First-principles data

compound; case; functional; remark; result
gaseous SiCl3(NEt2); name: trichloro(diethylamino)silane; binary-encounter-Bethe (BEB) theory on G0W0 levels//ωB97X-D3(BJ); not checked against measurements; "Maxwellian electron-impact ionization rate coefficient at T_e = 2 eV 4.6e-16 m³/s; Maxwellian electron-impact ionization rate coefficient at T_e = 3 eV 4.4e-15 m³/s; Maxwellian electron-impact ionization rate coefficient at T_e = 5 eV 3.2e-14 m³/s; Maxwellian electron-impact ionization rate coefficient at T_e = 10 eV 1.8e-13 m³/s"
gaseous PFBr; name: bromofluorophosphorus; binary-encounter-Bethe (BEB) theory on G0W0 levels//ωB97X-D3(BJ); not checked against measurements; "Maxwellian electron-impact ionization rate coefficient at T_e = 2 eV 2.6e-16 m³/s; Maxwellian electron-impact ionization rate coefficient at T_e = 3 eV 2e-15 m³/s; Maxwellian electron-impact ionization rate coefficient at T_e = 5 eV 1.3e-14 m³/s; Maxwellian electron-impact ionization rate coefficient at T_e = 10 eV 6.2e-14 m³/s"
gaseous Se(OH)(OEt); name: ethoxo(hydroxo)selenium; binary-encounter-Bethe (BEB) theory on G0W0 levels//ωB97X-D3(BJ); not checked against measurements; "Maxwellian electron-impact ionization rate coefficient at T_e = 2 eV 4e-16 m³/s; Maxwellian electron-impact ionization rate coefficient at T_e = 3 eV 2.9e-15 m³/s; Maxwellian electron-impact ionization rate coefficient at T_e = 5 eV 1.8e-14 m³/s; Maxwellian electron-impact ionization rate coefficient at T_e = 10 eV 9.3e-14 m³/s"
gaseous SnBrI; name: bromoiodotin; binary-encounter-Bethe (BEB) theory on G0W0 levels//ωB97X-D3(BJ); not checked against measurements; "Maxwellian electron-impact ionization rate coefficient at T_e = 2 eV 8.6e-16 m³/s; Maxwellian electron-impact ionization rate coefficient at T_e = 3 eV 6.1e-15 m³/s; Maxwellian electron-impact ionization rate coefficient at T_e = 5 eV 3.3e-14 m³/s; Maxwellian electron-impact ionization rate coefficient at T_e = 10 eV 1.4e-13 m³/s"
gaseous IrCp(NCMe); name: (acetonitrile)(cyclopentadienyl)iridium; binary-encounter-Bethe (BEB) theory on G0W0 levels//ωB97X-D3(BJ); not checked against measurements; "Maxwellian electron-impact ionization rate coefficient at T_e = 2 eV 1.5e-15 m³/s; Maxwellian electron-impact ionization rate coefficient at T_e = 3 eV 9e-15 m³/s; Maxwellian electron-impact ionization rate coefficient at T_e = 5 eV 4.6e-14 m³/s; Maxwellian electron-impact ionization rate coefficient at T_e = 10 eV 2.1e-13 m³/s"
gaseous Mo(C6H6)2; name: bis(benzene)molybdenum; binary-encounter-Bethe (BEB) theory on Hartree-Fock orbitals with an ωB97M-V threshold; not checked against measurements; "Maxwellian electron-impact ionization rate coefficient at T_e = 2 eV 5.4e-15 m³/s; Maxwellian electron-impact ionization rate coefficient at T_e = 3 eV 2.2e-14 m³/s; Maxwellian electron-impact ionization rate coefficient at T_e = 5 eV 8.2e-14 m³/s"
gaseous MoCpF; name: (cyclopentadienyl)fluoromolybdenum; binary-encounter-Bethe (BEB) theory on G0W0 levels//ωB97X-D3(BJ); not checked against measurements; "Maxwellian electron-impact ionization rate coefficient at T_e = 2 eV 1.6e-15 m³/s; Maxwellian electron-impact ionization rate coefficient at T_e = 3 eV 7.9e-15 m³/s; Maxwellian electron-impact ionization rate coefficient at T_e = 5 eV 3.6e-14 m³/s; Maxwellian electron-impact ionization rate coefficient at T_e = 10 eV 1.5e-13 m³/s"
gaseous ScEt3; name: triethylscandium; binary-encounter-Bethe (BEB) theory on Hartree-Fock orbitals with an ωB97M-V threshold; not checked against measurements; "Maxwellian electron-impact ionization rate coefficient at T_e = 2 eV 1.1e-15 m³/s; Maxwellian electron-impact ionization rate coefficient at T_e = 3 eV 6.8e-15 m³/s; Maxwellian electron-impact ionization rate coefficient at T_e = 5 eV 3.6e-14 m³/s; Maxwellian electron-impact ionization rate coefficient at T_e = 10 eV 1.6e-13 m³/s"